1. UPuO₅ (C2/c, No. 15): r2SCAN+U E above hull 78 meV/atom, crystal density 8.30 g/cc